| formula | space group | theory | result |
|---|---|---|---|
| LuNiB4 | Pbam, orthorhombic | r2SCAN meta-GGA | unscreened plasma energy of free electrons 3.39 eV; least unscreened plasma energy over polarisations 2.35 eV; lowest plasmon 20.48 eV; sunlight absorbed by an opaque piece 51 %; daylight through a 10 nm film 38 %; width of hyperbolic range 0.00 eV |
| SrMgCu | Immm, orthorhombic | r2SCAN meta-GGA | unscreened plasma energy of free electrons 4.00 eV; least unscreened plasma energy over polarisations 3.19 eV; lowest plasmon 9.46 eV; plasmonic quality −ε1/ε2 at 633 nm 0.83; sunlight absorbed by an opaque piece 29 %; daylight through a 10 nm film 37 % |
| IrZnBi | I4/mmm, tetragonal | r2SCAN meta-GGA | unscreened plasma energy of free electrons 4.68 eV; least unscreened plasma energy over polarisations 4.23 eV; lowest plasmon 16.78 eV; plasmonic quality −ε1/ε2 at 633 nm 0.17; sunlight absorbed by an opaque piece 39 %; daylight through a 10 nm film 21 % |
| Mo2IrB2 | Immm, orthorhombic | r2SCAN meta-GGA | unscreened plasma energy of free electrons 4.82 eV; least unscreened plasma energy over polarisations 4.08 eV; plasmonic quality −ε1/ε2 at 633 nm 0.06; sunlight absorbed by an opaque piece 37 %; daylight through a 10 nm film 16 %; width of hyperbolic range 0.00 eV |